Calculated properties

Hf2Ni9Pd (P4/mmm, No. 123), V_Ni× (site 3 of 4), supercell of 48 atoms by r2SCAN -> electronic density of states near the Fermi level (within about 0.4 eV) 0.775 states/eV per atom, degree of spin polarisation around E_F -47.15 %, total magnetic moment per cell 8.927 μB, highest spin magnetic moment among all atomic sites 0.791 μB
MgNiIn5 (P4/mmm), Ca substituting for Mg, 1 in 4 by MS-B86bl -> electronic density of states near the Fermi level (within about 0.4 eV) 0.420 states/eV per atom